First-principles data

Within HSE06@PBE, an isolated sheet of SSeSn (remark: doubtful) is found to have an ionization potential (IP) of 6.45 eV. Within r2SCAN+rVV10, a sheet of Sb2S3 is found to have an ionization potential (IP) of 6.06 eV. A sheet of GeSiO3 was studied in r²SCAN, where its ionization potential (IP) equals 6.25 eV. Within LDA, an isolated sheet of ordered InSe₀.₅S₀.₅ (remark: doubtful) is found to have an ionization potential (IP) of 6.47 eV. An isolated sheet of BiI₆Sb was studied in r²SCAN, where its ionization potential (IP) equals 6.50 eV. An isolated sheet of ordered In₀.₅Ga₀.₅S (lattice fixed to that of InGaSe₂) was studied in PBE+SOC (remark: doubtful), where its ionization potential (IP) equals 6.05 eV. Within rSCAN, an isolated sheet of SSeW (lattice fixed to that of TiSSe) (remark: doubtful) is found to have an ionization potential (IP) of 5.82 eV. An isolated sheet of PtS₂Se₂Sn (biaxial strain ε_∥ = +3%) was studied in HSE06@PBE, where its ionization potential (IP) equals 6.16 eV.